First-principles data

formula	case	theory	remark	ground-state Bader charge of Ir [e]	atoms-in-molecules (AIM) charge on Ir with the core vacancy present and its charge counted [e]
pristine iridium (111) substrate	surface Ir atom (bonded to 9 Ir, and to Co of the adsorbate; 0.1 Å above the adsorbate-free surface's top heavy atom) beside intact adsorbed CoCp2, coverage 0.98 per nm²	r2SCAN on r2SCAN+rVV10 geometries	partly dissociated, with a bond stretched by over 18%	-0.10	-0.26